Crystal	Case	Theory	Remark	Result
monoclinic HfO2(010) slab contacted on both sides by TiN(001), with a surplus of 7.5 O atoms nm⁻²	O atom (bonded to 3 Hf at 1.99 to 2.23 Å; 2.2 Å from the defect's centre; 3.8 Å into the monoclinic HfO2(010) from the electrode's outer plane) at an O vacancy (1.6 Å into the monoclinic HfO2(010) from the electrode's outer plane) in a stack	LAK ΔSCF on r2SCAN geometries	atoms' shifts narrowly missed their lab check; one small model of the interface; a lower structure may be missing; the shift's zero is unsure by a few tenths of an eV	O 1s core-level shift relative to the mean binding energy 3 to 5.5 Å from the metal in defect-free monoclinic HfO2(010) 0.37 eV
amorphous ZrO2 film on amorphous Al2O3	O atom (bonded to 1 Al at 1.85 Å and 2 Zr at 2.04 to 2.15 Å; 2.9 Å from the defect's centre; 1.7 Å into the amorphous ZrO2 from the interface) at an O vacancy (charge 0; 3.1 Å into the amorphous ZrO2 from the interface) in a stack	r2SCAN ΔSCF on HSE06 geometries	atoms' shifts narrowly missed their lab check; one small model of the interface; includes a wider rearrangement of the stack	O 1s CLS vs. the same atom with the defect absent 0.26 eV
amorphous SiO2 with a monoclinic HfO2(001) overlayer	O atom (bonded to 3 Hf at 2.03 to 2.24 Å; 2.2 Å from the defect's centre; 2.9 Å into the monoclinic HfO2 from the interface) at an O vacancy (charge +2; 1.8 Å into the monoclinic HfO2 from the interface) in a stack	r2SCAN ΔSCF on HSE06 geometries	atoms' shifts narrowly missed their lab check; one small model of the interface; atoms move off their sites	O 1s CLS vs. the same atom with the defect absent 0.77 eV
bare monoclinic ZrO2(-111)	O atom (bonded to C; one of 3 alike) of intact adsorbed Mo(CO)6, coverage 0.75 per nm²	r2SCAN ΔSCF on r2SCAN+rVV10 geometries	not checked against measurements	core-level O 1s binding-energy shift (relative to O bonded to C in gaseous hexacarbonylmolybdenum) -1.60 eV; initial-state part of the O 1s shift (relative to O bonded to C in gaseous hexacarbonylmolybdenum) -0.54 eV; final-state (screening) part of the O 1s shift (relative to O bonded to C in gaseous hexacarbonylmolybdenum) -1.06 eV
Al2O3 on Si(001)	O atom (bonded to 4 Al at 1.79 to 2.14 Å; 3.9 Å into the amorphous Al2O3 from the interface) in a stack	HSE06 ΔSCF	atoms' shifts narrowly missed their lab check; one small model of the interface	core-level shift (CLS) of O 1s from its mean binding energy at interior sites of the amorphous Al2O3 -0.31 eV
amorphous Al2O3 on amorphous In3GaZn2O8	O atom (bonded to 1 H at 1.00 Å and 2 Al at 1.80 to 1.83 Å; bonded to the added H; 2.0 Å into the amorphous Al2O3 from the interface) at an O vacancy with added 2 H (charge +4; 0.3 Å into the amorphous In3GaZn2O8 from the interface) in a stack	HSE06 ΔSCF	atoms' shifts narrowly missed their lab check; one small model of the interface; includes a wider rearrangement of the stack; the passivant doesn't stay bonded at the defect; a lower structure may be missing; includes this model's interface dipole	O 1s XPS peak shift toward higher binding energy from the average position inside the amorphous In3GaZn2O8 before the defect is introduced 3.31 eV
Al2O3 on cation-terminated In0.5Ga0.5As(001)	O atom (bonded to 3 Al at 1.73 to 1.82 Å; 4.6 Å from the defect's centre; 4.2 Å into the amorphous Al2O3 from the interface) at an O vacancy (charge 0; 3.3 Å into the amorphous Al2O3 from the interface) in a stack	PBEsol ΔSCF on HSE06 geometries	atoms' shifts narrowly missed their lab check; one small model of the interface; the alloy is an ordered stand-in	O 1s CLS vs. the same atom with the defect absent -0.07 eV; initial-state contribution to the O 1s core-level shift relative to the same atom without the defect -0.10 eV; O 1s ΔBE, final-state part (with defect minus without, same atom) 0.03 eV
amorphous In-Ga-Zn oxide (In:Ga:Zn = 2:2:1)	O atom (neighbours Ga at 1.81 Å (which has 4 O), In at 2.01 Å (5 O), Zn at 2.07 Å (4 O)), defect-free, quenched sample 4	HSE06 ΔSCF on r2SCAN geometries	not checked against measurements; a learned potential made the glass	O 1s core-level shift (CLS) from the mean O binding energy in the pristine film -0.10 eV